Within r2SCAN, a (010) slab of BaZnOSe (space group Cmcm, No. 63) is found to have an ionization potential of 5.68 eV.